With r2SCAN+D3(BJ), we obtain for trigonal Al4Se3S (No. 156) a theoretical smallest valence-to-conduction band gap at the same k-point of 2.714 eV.
Calculations on Ba2SrSn3O9 (P4/mmm) (-3% biaxial strain in the (001) plane) with HSE06@PBE yield a theoretical smallest valence-to-conduction band gap at the same k-point of 3.933 eV.
With LDA+U, we obtain for orthorhombic lead zirconate titanate 50/50 (Pb2ZrTiO6) (No. 44) a theoretical smallest valence-to-conduction band gap at the same k-point of 2.609 eV.
With r²SCAN, we obtain for trigonal Ga2In2SSe3 (No. 156) (+3% biaxial strain in the (0001) plane) a theoretical smallest valence-to-conduction band gap at the same k-point of 0.411 eV.
With HSE06, we obtain for 2H-stannic sulfide a theoretical smallest valence-to-conduction band gap at the same k-point of 2.400 eV. When it is measured, the smallest direct gap is 2.88 eV (CdI2 type (C6), direct transition, optical absorption).
With PBE+D3(BJ), we obtain for triclinic Be4Se3S5 (No. 1) a theoretical smallest valence-to-conduction band gap at the same k-point of 0.868 eV.
Calculations on 1T-stannic selenide (No. 164) with GW (G₀W₀@PBE) yield a theoretical smallest valence-to-conduction band gap at the same k-point of 1.337 eV. As measured, it has a smallest direct gap of 1.97 eV (CdI2 type, single crystal, 77 K, allowed direct transitions, optical absorption edge).
Calculations on triclinic SnGeSi4 (No. 2) (-1.5% uniaxial strain along [010]) with HSE03 yield a theoretical smallest valence-to-conduction band gap at the same k-point of 1.253 eV.
Calculations on trigonal ScGe2SbTe5 (No. 156) (-0.8% biaxial strain in the (0001) plane) with rVV10 yield a theoretical smallest valence-to-conduction band gap at the same k-point of 0.474 eV.
With SCAN, we obtain for monoclinic titanium orthosilicate (TiSiO4) (No. 12) (-1.5% uniaxial strain along [010]) a theoretical smallest valence-to-conduction band gap at the same k-point of 3.163 eV.
With GW (G₀W₀@PBE), we obtain for SnC7 (P-43m) a theoretical smallest valence-to-conduction band gap at the same k-point of 2.400 eV.
Calculations on PbGeHf2O6 (P4/mmm) with PBEsol yield a theoretical smallest valence-to-conduction band gap at the same k-point of 1.873 eV.